[DFT-r2SCAN] amorphous Ga-Zn oxide (Ga:Zn = 1:1), O atom (bonded to 2 Ga and 1 Zn; 2.02 Å from the defect) at an O vacancy holding two H (charge +2; as one H on metal and a hydroxyl; the missing O was bonded to 2 Ga and 1 Zn; nearest metals Ga at 1.9 Å, Ga at 1.9 Å, Ga at 3.5 Å, Zn at 3.8 Å and Ga at 3.8 Å) (remark: such values missed their lab check; a learned potential made the glass; includes a lasting rearrangement of the glass): electric quadrupole coupling constant C_Q of the O-17 nucleus = 3.81 MHz, asymmetry ηQ of the quadrupole coupling tensor = 0.38
[HSE06 on r²SCAN geometries] amorphous ternary oxide containing indium and zinc in a mole ratio of 1 to 5, O atom (bonded to 1 In and 3 Zn; 3.22 Å from the defect) at an O vacancy (charge 0; the missing O was bonded to 1 In and 3 Zn; nearest metals Zn at 1.7 Å, Zn at 1.7 Å, Zn at 1.7 Å, In at 2.5 Å and In at 3.4 Å) (remark: such values missed their lab check; a learned potential made the glass): electric quadrupole coupling constant C_Q of the O-17 nucleus = 4.25 MHz
[DFT-r2SCAN] amorphous mixed oxide of indium, gallium and zinc in the atomic proportions 3:2:1, O atom (bonded to 4 In at 2.08 to 2.18 Å), quenched sample no. 8, free of defects (remark: such values missed their lab check; a learned potential made the glass): electric quadrupole coupling constant C_Q of the O-17 nucleus = -1.95 MHz, asymmetry ηQ of the quadrupole coupling tensor = 0.76
[LAK on r²SCAN geometries] amorphous mixed oxide of indium, gallium and zinc in the atomic proportions 2:3:1, O atom (bonded to 3 Ga; 3.58 Å from the defect) at interstitial H (charge +1; as a hydroxyl; nearest metals Ga at 2.3 Å, In at 2.6 Å, In at 2.7 Å, In at 2.9 Å and In at 2.9 Å) (remark: such values missed their lab check; a learned potential made the glass): electric quadrupole coupling constant C_Q of the O-17 nucleus = 5.06 MHz
[HSE06 on r²SCAN geometries] amorphous ternary oxide containing indium and zinc in a mole ratio of 1 to 3, O atom (bonded to 4 Zn; 2.62 Å from the defect) at interstitial H (charge -1; as H on metal; nearest metals Zn at 1.6 Å, Zn at 1.7 Å, Zn at 2.0 Å, Zn at 2.6 Å and Zn at 3.4 Å) (remark: such values missed their lab check; a learned potential made the glass; usually not the lowest form at this charge; the sign means little, as η is near 1): electric quadrupole coupling constant C_Q of the O-17 nucleus = -2.12 MHz
[HSE06 on r²SCAN geometries] amorphous ternary oxide containing indium and gallium in a mole ratio of 1 to 1, O atom (bonded to 1 In and 2 Ga; 3.13 Å from the defect) at an O vacancy (charge 0; the missing O was bonded to 1 In and 2 Ga; nearest metals In at 1.5 Å, Ga at 1.8 Å, Ga at 2.5 Å, Ga at 3.0 Å and Ga at 3.6 Å) (remark: such values missed their lab check; a learned potential made the glass): electric quadrupole coupling constant C_Q of the O-17 nucleus = 4.64 MHz
[HSE06 on r²SCAN geometries] amorphous ternary oxide containing gallium and zinc in a mole ratio of 2 to 1, O atom (bonded to 1 Ga and 2 Zn; 3.10 Å from the defect) at an O vacancy (charge +2; the missing O was bonded to 3 Ga; nearest metals Ga at 2.0 Å, Ga at 2.5 Å, Ga at 3.1 Å, Ga at 3.5 Å and Ga at 3.5 Å) (remark: such values missed their lab check; a learned potential made the glass): electric quadrupole coupling constant C_Q of the O-17 nucleus = -4.48 MHz
[LAK on r²SCAN geometries] amorphous mixed oxide of indium, gallium and zinc in the atomic proportions 3:1:1, O atom (bonded to 2 In and 2 Zn; 2.85 Å from the defect) at an O vacancy (charge 0; the missing O was bonded to 1 In and 2 Ga; nearest metals In at 1.5 Å, Ga at 1.6 Å, Ga at 2.4 Å, Zn at 2.7 Å and In at 3.4 Å) (remark: such values missed their lab check; a learned potential made the glass): electric quadrupole coupling constant C_Q of the O-17 nucleus = 2.68 MHz
[DFT-r2SCAN] amorphous mixed oxide of indium, gallium and zinc in the atomic proportions 1:3:6, O atom (bonded to 1 Ga and 3 Zn; 3.15 Å from the defect) at interstitial H (charge -1; as H on metal; nearest metals Zn at 1.7 Å, Zn at 1.9 Å, Zn at 2.0 Å, Zn at 3.1 Å and Zn at 3.4 Å) (remark: such values missed their lab check; a learned potential made the glass; usually not the lowest form at this charge; includes a lasting rearrangement of the glass): electric quadrupole coupling constant C_Q of the O-17 nucleus = -2.53 MHz, asymmetry ηQ of the quadrupole coupling tensor = 0.57
[LAK on r²SCAN geometries] amorphous mixed oxide of indium, gallium and zinc in the atomic proportions 1:4:1, O atom (bonded to 3 Ga; 3.13 Å from the defect) at interstitial H (charge -1; as a hydroxyl; nearest metals Zn at 2.7 Å, In at 2.7 Å, In at 3.1 Å, Zn at 3.2 Å and Ga at 3.3 Å) (remark: such values missed their lab check; a learned potential made the glass; metals trap two of the electrons, and in HSE06 such forms are almost never as stable as charge +1): electric quadrupole coupling constant C_Q of the O-17 nucleus = 5.16 MHz
[HSE06 on r²SCAN geometries] amorphous In-Ga oxide (In:Ga = 2:1), O atom (neighbours In at 2.05 Å (which has 7 O), In at 2.09 Å (5 O), Ga at 2.11 Å (5 O), In at 2.14 Å (5 O); 2.52 Å from the defect) at interstitial H (charge -1; as H on metal; nearest metals Ga at 1.6 Å, In at 2.1 Å, In at 2.6 Å, In at 3.2 Å and In at 3.5 Å) (remark: such values missed their lab check; a learned potential made the glass; usually not the lowest form at this charge): electric quadrupole coupling constant C_Q of the O-17 nucleus = 2.23 MHz, asymmetry ηQ of the quadrupole coupling tensor = 0.58
[HSE06 on r²SCAN geometries] amorphous ternary oxide containing gallium and zinc in a mole ratio of 5 to 1, O atom (bonded to 2 Ga and 1 Zn; 3.60 Å from the defect) at interstitial H (charge -1; as H on metal; nearest metals Ga at 1.6 Å, Zn at 2.0 Å, Ga at 3.1 Å, Zn at 3.1 Å and Zn at 3.2 Å) (remark: such values missed their lab check; a learned potential made the glass; usually not the lowest form at this charge; includes a lasting rearrangement of the glass): electric quadrupole coupling constant C_Q of the O-17 nucleus = 5.40 MHz
[DFT-r2SCAN] amorphous-phase Ga2O3, O atom (bonded to 3 Ga; 3.21 Å from the defect) at interstitial H (charge -1; as a hydroxyl; nearest metals Ga at 2.3 Å, Ga at 2.5 Å, Ga at 2.7 Å, Ga at 2.8 Å and Ga at 3.0 Å) (remark: such values missed their lab check; a learned potential made the glass; metals trap two of the electrons; includes a lasting rearrangement of the glass): electric quadrupole coupling constant C_Q of the O-17 nucleus = 3.72 MHz, asymmetry ηQ of the quadrupole coupling tensor = 0.50
[LAK on r²SCAN geometries] amorphous mixed oxide of indium, gallium and zinc in the atomic proportions 2:1:3, O atom (bonded to 2 Ga and 1 Zn; 3.15 Å from the defect) at an O vacancy holding one H (charge -1; as H on metal; the missing O was bonded to 3 In; nearest metals In at 2.1 Å, In at 2.6 Å, In at 2.6 Å, Ga at 2.6 Å and Ga at 3.1 Å) (remark: such values missed their lab check; a learned potential made the glass; the structure isn't a minimum in HSE06; it may ionize in a larger cell; metals trap two of the electrons, and in HSE06 such forms are almost never as stable as charge +1): electric quadrupole coupling constant C_Q of the O-17 nucleus = 4.38 MHz
[HSE06 on r²SCAN geometries] amorphous ternary oxide containing indium and zinc in a mole ratio of 2 to 1, O atom (bonded to 4 In; 3.62 Å from the defect) at an O vacancy holding one H (charge +1; as H on metal; the missing O was bonded to 2 In and 1 Zn; nearest metals Zn at 1.8 Å, In at 2.1 Å, In at 2.6 Å, In at 3.7 Å and Zn at 3.8 Å) (remark: such values missed their lab check; a learned potential made the glass; includes a lasting rearrangement of the glass): electric quadrupole coupling constant C_Q of the O-17 nucleus = -1.58 MHz
[DFT-r2SCAN] amorphous In-Ga-Zn oxide (In:Ga:Zn = 1:1:2), O atom (neighbours Ga at 1.98 Å (which has 4 O), In at 2.06 Å (6 O), In at 2.09 Å (5 O); 2.55 Å from the defect) at interstitial H (charge -1; as H on metal; nearest metals Zn at 1.6 Å, Ga at 1.7 Å, Ga at 3.5 Å, In at 3.5 Å and In at 3.6 Å) (remark: such values missed their lab check; a learned potential made the glass; usually not the lowest form at this charge): electric quadrupole coupling constant C_Q of the O-17 nucleus = 4.86 MHz, asymmetry ηQ of the quadrupole coupling tensor = 0.24
[HSE06 on r²SCAN geometries] amorphous ternary oxide containing indium and gallium in a mole ratio of 1 to 5, O atom (bonded to 1 In and 2 Ga at 1.81 to 2.08 Å), quenched sample no. 8, free of defects (remark: such values missed their lab check; a learned potential made the glass): electric quadrupole coupling constant C_Q of the O-17 nucleus = 6.26 MHz
[HSE06 on r²SCAN geometries] amorphous Ga-Zn oxide (Ga:Zn = 1:5), O atom (bonded to 2 Ga and 1 Zn; 3.86 Å from the defect) at interstitial H (charge -1; as a hydroxyl; nearest metals Zn at 2.5 Å, Zn at 2.5 Å, Zn at 3.3 Å, Zn at 3.4 Å and Zn at 3.6 Å) (remark: such values missed their lab check; a learned potential made the glass; it may ionize in a larger cell; metals trap two of the electrons, and in HSE06 such forms are almost never as stable as charge +1): electric quadrupole coupling constant C_Q of the O-17 nucleus = 4.48 MHz
[LAK on r²SCAN geometries] amorphous ternary oxide containing indium and gallium in a mole ratio of 1 to 2, O atom (bonded to 2 In and 1 Ga; 2.86 Å from the defect) at interstitial H (charge -1; as H on metal; nearest metals Ga at 1.7 Å, In at 1.9 Å, In at 2.4 Å, Ga at 2.9 Å and Ga at 3.4 Å) (remark: such values missed their lab check; a learned potential made the glass; usually not the lowest form at this charge): electric quadrupole coupling constant C_Q of the O-17 nucleus = 4.65 MHz
[HSE06 on r²SCAN geometries] amorphous mixed oxide of indium, gallium and zinc in the atomic proportions 5:1:6, O atom (bonded to 2 In and 1 Zn; 3.27 Å from the defect) at interstitial H (charge -1; as a hydroxyl; nearest metals Zn at 2.4 Å, Zn at 2.4 Å, In at 2.6 Å, In at 2.7 Å and Ga at 3.1 Å) (remark: such values missed their lab check; a learned potential made the glass; it may ionize in a larger cell; metals trap two of the electrons, and in HSE06 such forms are almost never as stable as charge +1; the sign means little, as η is near 1): electric quadrupole coupling constant C_Q of the O-17 nucleus = 4.01 MHz
[LAK on r²SCAN geometries] amorphous mixed oxide of indium, gallium and zinc in the atomic proportions 1:2:1, O atom (bonded to 1 In and 2 Ga; 2.71 Å from the defect) at an O vacancy (charge +2; the missing O was bonded to 1 In and 2 Ga; nearest metals Ga at 2.0 Å, In at 2.4 Å, Ga at 3.0 Å, Ga at 3.1 Å and Ga at 3.2 Å) (remark: such values missed their lab check; a learned potential made the glass): electric quadrupole coupling constant C_Q of the O-17 nucleus = 4.75 MHz
[DFT-r2SCAN] amorphous-phase In2O3, O atom (bonded to 4 In; 2.91 Å from the defect) at interstitial H (charge -1; as a hydroxyl; nearest metals In at 2.6 Å, In at 2.7 Å, In at 2.7 Å, In at 2.9 Å and In at 2.9 Å) (remark: such values missed their lab check; a learned potential made the glass; metals trap two of the electrons, and in HSE06 such forms are almost never as stable as charge +1; includes a lasting rearrangement of the glass): electric quadrupole coupling constant C_Q of the O-17 nucleus = -3.13 MHz, asymmetry ηQ of the quadrupole coupling tensor = 0.63
[LAK on r²SCAN geometries] amorphous mixed oxide of indium, gallium and zinc in the atomic proportions 5:1:3, O atom (bonded to 1 In and 3 Zn; 2.95 Å from the defect) at an O vacancy holding two H (charge +2; as one H on metal and a hydroxyl; the missing O was bonded to 2 In, 1 Ga and 1 Zn; nearest metals In at 2.2 Å, Zn at 2.2 Å, In at 2.3 Å, Ga at 2.3 Å and In at 3.4 Å) (remark: such values missed their lab check; a learned potential made the glass): electric quadrupole coupling constant C_Q of the O-17 nucleus = 1.43 MHz
[LAK on r²SCAN geometries] amorphous mixed oxide of indium, gallium and zinc in the atomic proportions 2:1:2, O atom (bonded to 1 In, 1 Ga and 1 Zn; 2.99 Å from the defect) at two interstitial H from a split H2 (charge 0; as one H on metal and a hydroxyl; the metals nearest to either H are Zn at 1.6 Å, In at 2.7 Å, In at 2.8 Å, Zn at 2.8 Å and In at 3.1 Å) (remark: such values missed their lab check; a learned potential made the glass): electric quadrupole coupling constant C_Q of the O-17 nucleus = 4.39 MHz
[DFT-r2SCAN] amorphous ternary oxide containing indium and zinc in a mole ratio of 5 to 1, O atom (bonded to 2 In and 2 Zn at 1.91 to 2.34 Å), quenched sample no. 5, free of defects (remark: such values missed their lab check; a learned potential made the glass): electric quadrupole coupling constant C_Q of the O-17 nucleus = 1.14 MHz, asymmetry ηQ of the quadrupole coupling tensor = 0.57
[DFT-r2SCAN] amorphous mixed oxide of indium, gallium and zinc in the atomic proportions 4:1:1, O atom (bonded to 3 In; to 4 In without the defect; 1.56 Å from the defect) at interstitial H (charge +1; as a hydroxyl; nearest metals Zn at 2.4 Å, Ga at 2.5 Å, In at 2.6 Å, In at 2.8 Å and In at 2.9 Å) (remark: such values missed their lab check; a learned potential made the glass): electric quadrupole coupling constant C_Q of the O-17 nucleus = 2.70 MHz, asymmetry ηQ of the quadrupole coupling tensor = 0.42
[LAK on r²SCAN geometries] melt-quenched amorphous InGaZnO4 (quench rate 3 K/ps), O atom (bonded to 2 In and 1 Zn; 3.56 Å from the defect) at an O vacancy with one H 3.7 Å away (charge -1; as H on metal; the missing O was bonded to 1 In, 1 Ga and 2 Zn; the metals nearest to the vacant site are Ga at 1.2 Å, Ga at 1.7 Å, Ga at 2.8 Å, Zn at 3.0 Å and In at 3.3 Å) (remark: such values missed their lab check; a learned potential made the glass; it may ionize in a larger cell; metals trap two of the electrons, and in HSE06 such forms are almost never as stable as charge +1): electric quadrupole coupling constant C_Q of the O-17 nucleus = 4.11 MHz
[HSE06 on r²SCAN geometries] amorphous mixed oxide of indium, gallium and zinc in the atomic proportions 1:1:4, O atom (bonded to 2 Ga and 2 Zn; 3.11 Å from the defect) at interstitial H (charge -1; as H on metal; nearest metals Zn at 1.6 Å, Ga at 2.2 Å, Ga at 2.6 Å, Ga at 3.0 Å and Zn at 3.1 Å) (remark: such values missed their lab check; a learned potential made the glass; usually not the lowest form at this charge; includes a lasting rearrangement of the glass): electric quadrupole coupling constant C_Q of the O-17 nucleus = -5.10 MHz